Simulation summary

AsS2 (space group P2_1, No. 4) by rev-vdW-DF2 -> shortest distance from As to another atom 2.265 Å